Computed values

According to r2SCAN+rVV10, a substitutional Cd impurity at the Pd site (Cd_Pd) (site 1 of 3) in Sr2Pd4ZnP3 (space group #115) (1 in 16) has a substitution energy of 0.8 eV.
According to r2SCAN, a substitutional Zn impurity at the Mn site (Zn_Mn) in Mn2VPO7 (space group #8) (1 in 8) has a substitution energy of 1.1 eV.